{"compound": "Ir₂CuZn₅", "space_group": "I4/mmm, no. 139", "system": "Pd-for-Ir substitution (Pd_Ir), substituted fraction x = 1/8", "method": "PET-OMat-S (machine-learned potential)", "ΔE_sub [eV]": -0.65}
{"compound": "ThPt4Ge12", "space_group": "Im-3", "system": "Zn substituting for Pt, 1 in 8", "method": "DFT-HSE06", "ΔE_sub [eV]": 2.20}
{"compound": "RhCo₄Al₅", "space_group": "P4/mmm, no. 123", "system": "Ir-for-Rh substitution (Ir_Rh), substituted fraction x = 1/4", "method": "PET-OMat-S (machine-learned potential)", "ΔE_sub [eV]": 0.21}
{"compound": "Sc₄Hf₃TaN₈", "space_group": "R3̄m, no. 166", "system": "O-for-N substitution (O_N) (next to 3 Hf and 3 Sc), substituted fraction x = 1/16", "method": "DFT-PBEsol", "ΔE_sub [eV]": -1.54}